- WRh5 [Cmmm]: r²SCAN n(W 5d) per atom summed over filled states 4.7, mean energy of the filled tungsten 5d states measured from the Fermi level -3.68 eV, n(Rh 4d) per atom summed over filled states 8.2, mean energy of the filled rhodium 4d states measured from the Fermi level -3.13 eV
- Cs2CeW3O12 [R-3m]: r²SCAN n(W 5d) per atom summed over filled states 3.0, normalized first moment of the occupied W 5d projected density of states about the VBM -4.36 eV, n(O 2p) per atom summed over filled states 4.8, normalized first moment of the occupied O 2p projected density of states about the VBM -2.39 eV
- wurtzite-stannite Cu2MnGeSe4: r²SCAN n(Cu 3d) per atom summed over filled states 9.8, normalized first moment of the occupied Cu 3d projected density of states about the VBM -1.89 eV, n(Mn 3d) per atom summed over filled states 5.3, normalized first moment of the occupied Mn 3d projected density of states about the VBM -3.41 eV, n(Ge 4s) per atom summed over filled states 1.4, normalized first moment of the occupied Ge 4s projected density of states about the VBM -10.12 eV
- C4H7NO4 [C2/c]: r2SCAN+rVV10 n(N 2p) per atom summed over filled states 4.0, normalized first moment of the occupied N 2p projected density of states about the VBM -6.80 eV
- β-Cu2V2O7 [C2/c]: r2SCAN+U n(Cu 3d) per atom summed over filled states 9.1, normalized first moment of the occupied Cu 3d projected density of states about the VBM -3.09 eV, n(V 3d) per atom summed over filled states 2.9, normalized first moment of the occupied V 3d projected density of states about the VBM -3.32 eV, n(O 2p) per atom summed over filled states 4.9, normalized first moment of the occupied O 2p projected density of states about the VBM -2.54 eV
- Y3Ru2Ge [P4/mmm]: r²SCAN n(Y 4d) per atom summed over filled states 2.1, mean energy of the filled yttrium 4d states measured from the Fermi level -2.03 eV, n(Ru 4d) per atom summed over filled states 7.5, mean energy of the filled ruthenium 4d states measured from the Fermi level -1.64 eV, n(Ge 4s) per atom summed over filled states 1.4, mean energy of the filled germanium 4s states measured from the Fermi level -8.66 eV
- MgFeAs [P4/nmm]: r²SCAN n(Fe 3d) per atom summed over filled states 6.8, mean energy of the filled iron 3d states measured from the Fermi level -3.06 eV, n(As 4s) per atom summed over filled states 1.7, mean energy of the filled arsenic 4s states measured from the Fermi level -12.14 eV, n(As 4p) per atom summed over filled states 4.6, mean energy of the filled arsenic 4p states measured from the Fermi level -4.19 eV
- Ba3Rh2Zn [P21/c]: r²SCAN n(Ba 5p) per atom summed over filled states 6.0, mean energy of the filled barium 5p states measured from the Fermi level -13.91 eV, n(Rh 4d) per atom summed over filled states 8.9, mean energy of the filled rhodium 4d states measured from the Fermi level -1.81 eV, n(Zn 3d) per atom summed over filled states 10, mean energy of the filled zinc 3d states measured from the Fermi level -7.14 eV